Simulation summary

* Ti4Ta2In in C2/m: r²SCAN Ti 3d PDOS per atom integrated over occupied states 2.9, occupied Ti 3d band centre relative to EF -1.28 eV, Ta 5d PDOS per atom integrated over occupied states 4.1, occupied Ta 5d band centre relative to EF -1.66 eV, In 5s PDOS per atom integrated over occupied states 1.1, occupied In 5s band centre relative to EF -6.33 eV
* BaPd2Si4 in I4/mmm: r²SCAN Ba 5p PDOS per atom integrated over occupied states 6.0, occupied Ba 5p band centre relative to EF -13.45 eV, Pd 4d PDOS per atom integrated over occupied states 9.3, occupied Pd 4d band centre relative to EF -4.04 eV, Si 3p PDOS per atom integrated over occupied states 2.9, occupied Si 3p band centre relative to EF -3.27 eV
* Zr2TiInO in P4/mmm: r²SCAN Zr 4d PDOS per atom integrated over occupied states 3.1, occupied Zr 4d band centre relative to EF -2.01 eV, Ti 3d PDOS per atom integrated over occupied states 2.7, occupied Ti 3d band centre relative to EF -1.71 eV, In 5s PDOS per atom integrated over occupied states 1.1, occupied In 5s band centre relative to EF -6.55 eV
* EuMg5As4 in P-3m1: r²SCAN Eu 5d PDOS per atom integrated over occupied states 1.5, Eu 4f PDOS per atom integrated over occupied states 6.9, occupied Eu 4f band centre relative to EF -0.30 eV, As 4s PDOS per atom integrated over occupied states 1.7, occupied As 4s band centre relative to EF -11.44 eV, As 4p PDOS per atom integrated over occupied states 4.8
* VMn11Ga2Al2 in R-3m: r²SCAN Ga 4p PDOS per atom integrated over occupied states 3.1, occupied Ga 4p band centre relative to EF -3.36 eV, Al 3p PDOS per atom integrated over occupied states 3.1, occupied Al 3p band centre relative to EF -3.33 eV
* Y6Ru2In in Immm: r²SCAN Y 4d PDOS per atom integrated over occupied states 1.9, occupied Y 4d band centre relative to EF -1.57 eV, Ru 4d PDOS per atom integrated over occupied states 7.6, occupied Ru 4d band centre relative to EF -1.98 eV, In 5s PDOS per atom integrated over occupied states 1.2, occupied In 5s band centre relative to EF -5.73 eV
* Sc4CoRh2Zn in R-3m: r²SCAN Zn 3d PDOS per atom integrated over occupied states 9.9, occupied Zn 3d band centre relative to EF -7.41 eV
* Sr3Ag2Sb3 in Cmcm: r2SCAN+rVV10 Ag 4d PDOS per atom integrated over occupied states 9.9, occupied Ag 4d band centre relative to EF -5.08 eV, Sb 5s PDOS per atom integrated over occupied states 1.8, occupied Sb 5s band centre relative to EF -9.30 eV, Sb 5p PDOS per atom integrated over occupied states 4.5, occupied Sb 5p band centre relative to EF -2.30 eV
* C22H32CdN12O10 in P-1: r2SCAN+rVV10 Cd 4d PDOS per atom integrated over occupied states 10, centre of gravity of the occupied Cd 4d states with respect to the top of the valence band -6.06 eV, C 2p PDOS per atom integrated over occupied states 2.6, centre of gravity of the occupied C 2p states with respect to the top of the valence band -5.34 eV, O 2p PDOS per atom integrated over occupied states 4.9, centre of gravity of the occupied O 2p states with respect to the top of the valence band -3.72 eV
* Ti2Pd8Sb in C2/m: r²SCAN Ti 3d PDOS per atom integrated over occupied states 2.6, occupied Ti 3d band centre relative to EF -2.63 eV, Pd 4d PDOS per atom integrated over occupied states 9.3, occupied Pd 4d band centre relative to EF -3.29 eV, Sb 5s PDOS per atom integrated over occupied states 1.6, occupied Sb 5s band centre relative to EF -10.01 eV
* PaOBrCl in R3m: r2SCAN+rVV10 Pa 6d PDOS per atom integrated over occupied states 1.6, occupied Pa 6d band centre relative to EF -5.82 eV, Pa 5f PDOS per atom integrated over occupied states 1.7, occupied Pa 5f band centre relative to EF -2.61 eV, O 2p PDOS per atom integrated over occupied states 4.5, occupied O 2p band centre relative to EF -5.93 eV
* Ti5Te6Se2 in C2/m: r2SCAN+rVV10 Ti 3d PDOS per atom integrated over occupied states 2.8, occupied Ti 3d band centre relative to EF -2.28 eV, Te 5s PDOS per atom integrated over occupied states 1.8, occupied Te 5s band centre relative to EF -11.54 eV, Te 5p PDOS per atom integrated over occupied states 4.4, occupied Te 5p band centre relative to EF -3.18 eV